We ran SevenNet-l3i5 (machine-learned potential) on B2CoFe3 (#42) and found that its lowest optical-branch frequency at the BZ center (negative for an imaginary mode) is -78.21 cm⁻¹.
When ScZrTaO6 (P42nm) (+2.4% biaxial strain in the (001) plane) is calculated with PBEsol, the lowest optical-branch frequency at the BZ center (negative for an imaginary mode) is 53.45 cm⁻¹.